[LAK on r2SCAN geometries] low-density amorphous InGaZnO₄ (5.24 g/cm³), O atom (bonded to 2 In and 2 Ga; to 2 In and 1 Ga without the defect; 3.88 Å from the defect) at an O vacancy holding one H (charge -1; as H on metal; the missing O was bonded to 1 Ga and 2 Zn; nearest metals Zn at 1.3 Å, Zn at 1.6 Å, Ga at 1.7 Å, In at 3.1 Å and Zn at 3.5 Å) (remark: such values missed their lab check; a learned potential made the glass; metals trap two of the electrons, and in HSE06 such forms are almost never as stable as charge +1): C_Q (e²qQ/h) of ¹⁷O = 3.48 MHz
[LAK on r2SCAN geometries] amorphous In-Ga mixed oxide with a molar In-to-Ga ratio of 1:5, O atom (bonded to 3 Ga; 3.48 Å from the defect) at interstitial H (charge -1; as a hydroxyl; nearest metals Ga at 2.3 Å, Ga at 2.4 Å, In at 2.6 Å, Ga at 2.8 Å and Ga at 3.0 Å) (remark: such values missed their lab check; a learned potential made the glass; metals trap two of the electrons, and in HSE06 such forms are almost never as stable as charge +1): C_Q (e²qQ/h) of ¹⁷O = 5.91 MHz